Calculated properties

| Formula | Symmetry | Case | Theory | Theoretical bandgap [eV] | experiment |
|---|---|---|---|---|---|
| Ta4W | I4/m | (100) surface, 7.3 Å film | r2SCAN+SOC | 0.00 | - |
| Cl<sub>2</sub>Li | P-1, no. 2 | - | HISS | 5.05 | - |
| Ag<sub>2</sub>Al<sub>2</sub>Se<sub>3</sub>Te | C2, no. 5 | - | HSE06 | 2.18 | - |
| Al<sub>6</sub>Cu<sub>3</sub>Sr<sub>2</sub> | - | slab cut parallel to the (10-10) plane, ca. 13 Å thick, in the ordered crystal's own setting, outermost Cu sites occupied by Ni | HSE06 | 0.00 | - |
| NpSb<sub>2</sub> | Cmce, no. 64 | - | LDA | 0.00 | - |
| AgAuNi<sub>2</sub>Pb<sub>4</sub> | P2/m, no. 10 | - | HSE06 | 0.00 | - |
| Al<sub>4</sub>As<sub>4</sub>CdSe | R3m, no. 160 | - | LDA | 1.32 | - |
| Au<sub>4</sub>PdSc | - | slab cut parallel to the (010) plane, with a thickness of about 9 Å, orientation given in the ordered crystal's own axes | r2SCAN | 0.00 | - |
| Ag2SO3 | P21/c | (001) surface, 4.7 Å film | PBEsol | 2.30 | bulk Ag2SO3 (P21/c): optical gap = 3.31 eV (powder, UV-vis diffuse reflectance) |
| Ag<sub>2</sub>CuIn | C2/m, no. 12 | - | r2SCAN+D3(BJ)-ATM | 0.00 | - |
| F<sub>6</sub>Fr<sub>2</sub>InNa(110) surface | Fm-3m, no. 225 | film 12.7 angstroms in thickness | SCAN+rVV10 | 5.55 | - |
| Co<sub>2</sub>Ni<sub>7</sub>(11-20) surface | P-31m, no. 162 | film 4.2 angstroms in thickness | PBEsol | 0.00 | - |